Calculated properties

Formula  Symmetry  Case  Method  Remark  Result
Ru(10-10) with a terrace F coverage of 1.1 nm⁻²  -  etch step *RuF3 + *F → RuF4(g) (the Ru is an adatom, and takes F from the terrace), 0.92 nm^2 surface supercell  rev-vdW-DF2//r2SCAN+rVV10  not checked against measurements; its electronic state is in doubt; r2SCAN+rVV10's magnetism here may be an artefact; the open-shell product is less sure  energy of the desorbed gaseous product relative to its adsorbed state 5.37 eV; desorption energy of the gaseous product relative to its most stable adsorbed state found 5.51 eV
zinc monoxide (ZnO)  -  (Cu_Zn + Li_Zn) complex, charge -1, spin 1/2, about Cs symmetry, nucleus: Cu with 4 O at 1.86 to 2.02 Å, part of the defect and with the most spin  r2SCAN on HSE06 geometries  not checked against measurements  nuclear quadrupole coupling constant e²qQ/h of ⁶³Cu -122 MHz
hydroxylated α-Al2O3 (0001) facet with bridge-bonded OH at a surface concentration of 15.3/nm²  -  Si atom (in a molecule with no bond to the surface; bonded to 2 N and 2 C) of intact adsorbed SiMe2(NMe2)2, adsorbed at an areal density of 0.73/nm²  r2SCAN on r2SCAN+rVV10 geometries  -  Bader atomic charge q(Si) in the electronic ground state 2.94 e; atoms-in-molecules (AIM) charge on Si with the core vacancy present and its charge counted 2.40 e; Bader electrons gained by the adsorbate upon core-hole creation (overestimates the charge transfer) 0.07
pristine Ir(111) slab  -  band of the skeletal bend at N bonded to two C and two Ir (mixed with the rock of CH3 bonded to N; the highest in wavenumber of 3 such; one mode per cell) at the reacting site after the step Hf(NMe2)4 → Hf(NMe2)3* + NMe2*, supercell cross-section 1.0 nm²  PBEsol  not checked against measurements; the product may have lower forms  IR intensity per cell from the dynamic dipole normal to the surface 0.0 km/mol
substrate-free film of 2 cation layers cut parallel to (0001) from a wurtzite-type AlN crystal (P63mc)  -  2×2 supercell, 3 F⁻ adsorbed on the positive surface and as many H⁺ on the negative surface per 33 Å² cell  PBEsol on r2SCAN+rVV10 geometries  not checked against measurements  surface energy per unit area (mean of both faces, relative to the crystal and free HF at 0 K) -0.11 J/m^2; 0 K formation energy E_form relative to wurtzite bulk (P63mc) and HF(g) -55.8 meV per cation
Th diffusion along the coincidence interface of Ir(111) with bcc Ta(110)  -  CSL-type match of 6:5 surface cells, in-plane rotation 19.5°, Ta strain 0.8% and -1.3%  r²SCAN  this method missed its lab check; an idealized interface  ΔE for moving the solute from its most stable bulk Ir site to the segregation site (negative = downhill) -0.78 eV
GaAs  F-43m  Be on Ga's site at the As core of the Lomer edge dislocation, Burgers vector 1/2⟨110⟩, line along ⟨110⟩, glide plane (001), core structure: 5/7 ring, one defect per 16.0 Å of line  dielectric-dependent r2SCAN hybrid on r2SCAN geometries  the same calculation in r2SCAN missed its lab check in Si; includes the potential of a charged line, which depends on the cell; the crystal between the cell's cores is strongly sheared  binding energy to the dislocation in charge state -1 (positive = attractive) 0.58 eV
diamond-cubic Ge  Fd-3m  Ir on Ge's site, charge -1  PBEsol  rough, as its electronic state depends on the k-points; the host's gap nearly or wholly closes in this functional; the force constants are rough; sensitive to a small gap between the defect's levels  radial force constant kr between Ir and each of its 4 nearest Ge neighbours 11.2 eV/Å²
F-43m AlAs containing 6.8×10²⁰ cm⁻³ of C_Al defects (3.12% of Al sites)  -  periodically repeated neutral dopants, lattice constants fixed at the undoped r2SCAN values, no SOC  r²SCAN  not checked against measurements  v_doped/v_undoped (conduction band velocity, supercell folding corrected, at the filling level for one electron per dopant) 0.77; conduction-band spectral weight after unfolding, at the energy one electron per impurity atom would reach 62 %; site-projected CB weight on C (at the filling level for 1 electron/dopant) 14 %; CB weight on replaced host atom (undoped, at EF for n = N_dopant) 1.8 %
atomic Cl on the ferromagnetic Ni(111) surface  -  most favorable site, 2.1 Cl atoms nm⁻²  BEEF-vdW on rescaled rev-vdW-DF2 geometries  the same calculation in rev-vdW-DF2 missed its lab check on pure metals  E_ads (Cl, ref. HCl − ½ H2 gas), negative if exothermic -1.18 eV
a-InGaZnO4  -  Ga atom (bonded to 4 O; 2.94 Å from the defect) at an O vacancy holding one H (charge -1; as H on metal; the missing O was bonded to 1 In, 1 Ga and 1 Zn; nearest metals Zn at 1.7 Å, In at 1.9 Å, Ga at 2.3 Å, Ga at 2.6 Å and Ga at 3.1 Å)  r²SCAN  not checked against measurements; a learned potential made the glass; it may ionize in a larger cell; metals trap two of the electrons, and in HSE06 such forms are almost never as stable as charge +1; without the cell's charged background, about 0.2 eV higher per unit of positive charge; with the core hole its sign may differ  ΔEB(Ga 1s, initial state) with respect to the pristine-film Ga average -0.01 eV; initial-state Ga 1s core-level binding energy shift relative to the same atom in the defect-free structure 0.13 eV
aluminium (Al)  Fm-3m  random substitution of aluminum by iodine, 5.8 defects per 100 lattice sites, static lattice, directionally averaged  PBEsol + Kubo-Greenwood  the lattice partly rebuilt itself on relaxing; a cell changed shape, which a film might not allow  ρ0 27.7 μΩ-cm; ratio of residual resistivity ρ0 to defect content 4.8 μΩ cm per % of sites
P21/c ZrO2 with 6.25% of the cations replaced by Ba and 12.5% by Ta  -  stress-free, Zr26Ta4Ba2O64 SQS supercell, one configuration  HSE06  the monoclinic phase is strongly distorted  mean static relative permittivity at constant strain 22.2; lowest principal static dielectric constant at constant strain 17.7; intermediate principal static κ at fixed strain 23.3; largest principal low-frequency dielectric constant, clamped (fixed strain) 25.7
SiHI2 on the Si-terminated (112) surface of tetragonal WSi2 bearing 6.4 CH species per nm²  -  cell cross-section 1.24 nm^2  optB88-vdW//rev-vdW-DF2  the same calculation in rev-vdW-DF2 missed its lab check on clean surfaces; the surface itself rearranges; the layer rearranges into a higher form than its reference, and a lower one may exist  ΔEf (vs. HI(g), SiH4(g), H2(g)) -2.61 eV
Si(100)-(2×1):Cl with Cl–Si–Si–Cl dimers  -  C atom (in C13H17HfO; bonded to 3 H and O) of reacted Hf(MeCp)2Me(OMe) (split into C13H17ClHfO (with Cl from the slab, with no bond to the surface) and CH3 (on Si)), adsorbed at an areal density of 0.42/nm²  HSE06 ΔSCF on r2SCAN+rVV10 geometries  not checked against measurements; other products may be lower  core-level C 1s binding-energy shift (relative to C bonded to 3 H and O in gaseous Hf(MeCp)2Me(OMe)) -0.47 eV
amorphous InGaO_x (In/Ga = 1/1)  -  O atom (bonded to 1 In and 2 Ga at 1.83 to 2.11 Å), defect-free quenched configuration #6  r²SCAN  such values missed their lab check; a learned potential made the glass  oxygen-17 quadrupolar coupling C_Q 5.38 MHz; quadrupolar asymmetry parameter ηQ 0.11
gaseous Cr(C6H6)(CO)2  -  name: (benzene)dicarbonylchromium  G0W0@ωB97X-D3(BJ)//ωB97X-D3(BJ)  not checked against measurements; a ground state's spin is unsure  electron binding energy of occupied level 7, numbered downward from the highest with degenerate levels taken together 10.6 eV; electron binding energy of occupied level 8, numbered downward from the highest with degenerate levels taken together 10.7 eV; electron binding energy of occupied level 9, numbered downward from the highest with degenerate levels taken together 12.9 eV; electron binding energy of occupied level 10, numbered downward from the highest with degenerate levels taken together 13.5 eV; electron binding energy of occupied level 11, numbered downward from the highest with degenerate levels taken together 14.8 eV; electron binding energy of occupied level 12, numbered downward from the highest with degenerate levels taken together 14.9 eV
interstitial H at the interfaces of SiO2 on both polar surfaces of Al0.25Ga0.75N  -  2.4 Å into the amorphous SiO2 from interface 1, the metal face, (0001), of Al0.25Ga0.75N against SiO2, bonded to 1 O at charge +1, bonded to 1 Al + 1 Si at charge -1  HSE06  one site in one model; the H stays a proton, with its electrons on the stack's own atoms; its depth differs with its charge; this method missed its lab check  Hubbard U of the defect level, U_eff, with q = 0 as the middle charge state -2.06 eV
OH-terminated α-cristobalite SiO2(101) bearing 4.9 single Si–OH groups per square nanometer  -  Cl atom (in C6H18ClInSbSi2; bonded to In; accepting an H bond from O) of the adsorbed product of the step O-InCl2* + Sb(SiMe3)3 → O-InCl(Sb(SiMe3)2)* + SiMe3Cl (earlier: InCl3 monomer binds at O-H and loses Cl as HCl), adsorbed at an areal density of 0.61/nm²  PBEsol ΔSCF on r2SCAN+rVV10 geometries  its lab check passed, but had no case like this; the product may have lower forms; less sure, as electrons probably drifted into a level that the hole pulls down  Cl 2p3/2 binding energy (referenced to the vacuum level of the adsorbate-free surface, calibrated to one measured line) 204.42 eV
hydroxylated monoclinic HfO2(-111), with 2.3 terminal OH and 2.3 bridging OH per nm²  -  reaction O-H* + Cu(hfac)2 → O-Cu(hfac)* + Hhfac (first ligand exchange), 1.31 nm² cell  rev-vdW-DF2//r2SCAN+rVV10  r2SCAN+rVV10 missed its lab check on barriers; a higher saddle may lie on the way; a lower path may exist  Ea from the adsorbed state 0.97 eV; energy of the transition state above the separated reactants -0.89 eV; activation energy of the reverse reaction starting from an intermediate 0.40 eV; overall reaction barrier, maximum energy rise from any state to a subsequent state, including product desorption 1.79 eV
amorphous SiOCN (hydrogen content 11 at.%, cell composition Si40O40N18C10H14)  -  reaction Si-C + CH3OH → Si-OCH3 + H-C of one molecule with one Si-C bond, reactant complex at a single typical site: bond length 1.84 Å, Si under attack with 1 O and 3 C neighbors, departing C with 2 H and 2 Si neighbors at 105°, 109° and 114° to the bond  r2SCAN+rVV10  the glass is a bond-switching model  distance between the attacked Si and the leaving C 1.84 Å; Si–O distance (attacked atom to the molecule's O) 5.43 Å; r(O_mol···H_transferred) 0.97 Å; distance of the transferred hydrogen atom from the leaving carbon atom 5.96 Å
amorphous GaZnO_x (Ga/Zn = 1/5)  -  O atom (bonded to 4 Zn; 2.76 Å from the defect) at interstitial H (charge -1; as H on metal; nearest metals Zn at 1.7 Å, Ga at 1.8 Å, Zn at 2.2 Å, Zn at 3.0 Å and Zn at 3.1 Å)  r²SCAN  not checked against measurements; a learned potential made the glass; usually not the lowest form at this charge; without the cell's charged background, about 0.2 eV higher per unit of positive charge; with the core hole its sign may differ  ΔEB(O 1s, initial state) with respect to the pristine-film O average 0.01 eV; initial-state O 1s core-level binding energy shift relative to the same atom in the defect-free structure -0.17 eV
a shorted capacitor of polar (Pca21) ZrO2 (001) between N-ended HfN(111) electrodes  -  8 cation planes thick, rock-salt HfN strained to fit the film, abrupt single-domain model, polarization counted from cubic fluorite  LDA on r2SCAN+rVV10 geometries  not checked against measurements; an electrode reconstructed  out-of-plane electric field Ez inside the film (negative if antiparallel to P) 1.0 MV/cm
N6Ta5  P63/mcm  Ir_Ta center, lowest-energy inequivalent site  r²SCAN  not checked against measurements; the ideal crystal is unstable in this method  defect formation energy of dissolved Ir, chemical potentials fixed by bulk Ir and bulk Ta 4.37 eV
TiN(111), with a full layer of O in the places of the next N, and H on one O in three  -  band of the symmetric Mo-O stretch of O bonded to Mo (one mode per cell) at the reacting site after the step O-H* + MoO2Cl2 → O-MoO2Cl* + HCl, 0.9 nm² cell  r2SCAN+rVV10  not checked against measurements; an idealized termination; the product may have lower forms  IR intensity per cell from the dynamic dipole normal to the surface 56 km/mol
platinum dialuminide (PtAl2)  Fm-3m  Zn_Pt center  PBEsol on r2SCAN geometries  not checked against measurements  defect formation energy of dissolved Zn, chemical potentials fixed by bulk Zn and bulk Pt 2.39 eV
F-43m InAs containing 5.6×10²⁰ cm⁻³ of Mn_In defects (3.12% of In sites)  -  regular array of uncharged dopant atoms, r2SCAN+rVV10-optimized cell of the undoped host, spin-orbit effects omitted  r²SCAN  not checked against measurements  hole Fermi energy measured down from the top of the valence band 0.121 eV; depth of the Fermi level below the CBM 0.294 eV
amorphous InZnO_x (In/Zn = 5/1)  -  O atom (of a hydroxyl; neighbours Zn at 1.96 Å (which has 4 O), In at 2.21 Å (6 O), In at 2.39 Å (6 O); H at 1.009 Å; 1.01 Å from the defect) at interstitial H (charge +1; as a hydroxyl; nearest metals Zn at 2.4 Å, In at 2.6 Å, In at 2.7 Å, In at 2.8 Å and Zn at 2.8 Å), broadening of 1 eV, energy axis shifted so the ZnO peak matches experiment  LAK with a full core hole on r2SCAN geometries  such values missed their lab check; a learned potential made the glass  E_onset (O K-edge, σ = 0.25 Mb) 533.32 eV; centre of gravity of the oxygen K-edge X-ray absorption spectrum over 528–548 eV 539.34 eV; X-ray energy at which the O K-edge absorption has its only peak 538.9 eV
SiH4 adsorbed on Si-terminated PtSi(011) (axes b < a < c) precovered with 17.7 Pt per nm²  -  1.58 nm² cell  rev-vdW-DF2  an adsorbed state may be short-lived; it may split as it lands  net atoms-in-molecules (AIM) charge of the adsorbate 0.05 e; ΔWF on adsorption -0.20 eV; top harmonic vibrational frequency of the adsorbed species 2189 cm-1
Si0.5Ge0.5(100)-(2×1), with one Cl on each dimer atom  -  etch step (*Si)2SiCl2 + HCl(g) → (*Si)SiCl3 + *SiH (HCl breaking the Si-Si back bond; once the site has reacted with 1 HCl), at the Si that starts bonded to Cl at 2.06, Cl at 2.07, Si at 2.36 and Si at 2.38 Å, whose 2.38 Å bond breaks, 1.22 nm² cell  RPBE//r2SCAN+rVV10  r2SCAN+rVV10 missed its lab check on barriers; includes the strain of a crowded layer; one random arrangement of the alloy; other bonds change too  Ea (from the adsorbed state) 2.12 eV; ΔETS vs. isolated reactants 2.20 eV; activation energy of the reverse reaction 0.87 eV; overall reaction barrier, taken as the greatest climb from any state to one after it 2.20 eV
Zn_i in amorphous Ru50Ti50  -  relaxation started from the biggest holes in the network, averaged over sites  RPBE on r2SCAN geometries  not checked against measurements; a learned potential made the glass; some hops don't start from their lowest state  solution energy at the saddle point of the lowest-barrier hop, relative to bulk Zn 1.18 eV
antiparallel bilayer of MgBr2 on GaSe midway between AbbA BaC and AbbA CbA stacking  -  registry given bottom first, anions in caps, strained to a shared lattice constant a  optB86b-vdW  not checked against measurements  change in electrostatic potential from the bottom vacuum to the top vacuum 107.1 mV